Computed values

Bi1 Sb1 Te3, freestanding sheet; rev-vdW-DF2; electron affinity: 4.54 eV
Ba1 Ge1 O2, freestanding sheet; DFT-r2SCAN; electron affinity: 0.58 eV
Cl2 Co1, freestanding sheet, +2% uniaxial strain along a shortest lattice vector; DFT-r2SCAN; electron affinity: 5.43 eV
Pt3SeS5, sheet, +0.75% biaxial strain in its plane; DFT-PBE (remark: doubtful); electron affinity: 4.69 eV
ordered Mg$_{0.5}$Zn$_{0.5}$Cl$_{2}$, freestanding sheet; HSE06@PBE; electron affinity: 3.03 eV
S3 Se3 Ti1 Zr2, freestanding sheet; DFT-HSE06 (remark: doubtful); electron affinity: 5.04 eV
HgZnBr4, sheet; HSEsol; electron affinity: 4.51 eV
Bi1 O4 P1 S4 Ta2, freestanding sheet; LAK (remark: doubtful); electron affinity: 3.73 eV
W3MoS8, sheet; DFT-PBEsol; electron affinity: 3.96 eV
Ge2 In1 S5 Sb1, freestanding sheet; HSE06@PBE (remark: doubtful); electron affinity: 4.43 eV
InOCl, sheet; optB88-vdW; electron affinity: 5.48 eV
ordered Mo$_{0.5}$W$_{0.5}$Se$_{2}$, freestanding sheet; WC; electron affinity: 5.09 eV
ordered GaTe$_{0.5}$Se$_{0.5}$, freestanding sheet, +3% biaxial strain in its plane; DFT-HSE06 (remark: doubtful); electron affinity: 4.25 eV
Au1 Br1, freestanding sheet, +1.5% uniaxial strain in its plane, at right angles to a shortest lattice vector; DFT-PBEsol; electron affinity: 3.38 eV
S2 W1, freestanding sheet, +1.5% biaxial strain in its plane; SCAN; electron affinity: 4.27 eV
ordered Mo$_{0.25}$W$_{0.75}$O$_{2}$, freestanding sheet; HSEsol; electron affinity: 5.22 eV